DFT results

r2SCAN+rVV10 predicts that a Cl atom (bonded to Al) of intact adsorbed AlCl3 on clean (110)-oriented RuAl surface (coverage 1.00 × 10¹⁴ cm⁻²) (remark: at best metastable, as a reacted form is lower) has a d_Cl-Al of 2.16 angstrom and a z − z(top heavy atom of the adsorbate-free surface) of 2.9 angstrom. r2SCAN+rVV10 gives a Cl atom (bonded to Al, and to Rh of the surface) of intact adsorbed AlMeCl2 on bare Rh(111) (coverage 1.01 per nm²) a d_Cl-Al of 2.24 angstrom, a length of the Cl-Rh bond to the substrate of 2.45 angstrom and a z − z(top heavy atom of the adsorbate-free surface) of 2.5 angstrom.